Simulation summary

## Zn at the Σ7 (21-30)[0001] symmetric tilt grain boundary in hcp Ru, one solute atom per 0.61 nm²
r2SCAN results
remark: not checked against measurements; the host has moments that may be an artifact
free-surface segregation energy from a substitutional site in bulk Ru (negative if bound) (solute at its most stable site on either fracture surface): -1.80 eV

## aluminum at the coincidence-lattice interface of ruthenium (0001) with the nitrogen-terminated (111) face of TiN, one solute atom per 1.01 nm², with TiN strained 0.3% and 0.3% to fit a 16:13 surface-cell match at 13.9° rotation
r2SCAN results
remark: not checked against measurements; an idealized interface, with no sites tried inside the TiN
free-surface segregation energy from a substitutional site in bulk Ru (negative if bound) (solute on the TiN fracture surface): -1.28 eV